r2SCAN+rVV10 predicts that a surface Ta atom (bonded to 10 Ta, and to 2 O and C of the adsorbate; level with the adsorbate-free surface's top heavy atom) beside reacted acetic acid (split into C2H3O (on Ta) and OH (on Ta)) on adsorbate-free Ta (110) facet (adsorbed at an areal density of 0.81/nm²) (remark: other products may be lower) has a shortest bond length Ta-Ta of 2.81 Å, a longest bond length Ta-Ta of 3.32 Å, a shortest bond length Ta-O (to the adsorbate) of 2.14 Å, a longest bond length Ta-O (to the adsorbate) of 2.28 Å and a bond length Ta-C (to the adsorbate) of 2.30 Å.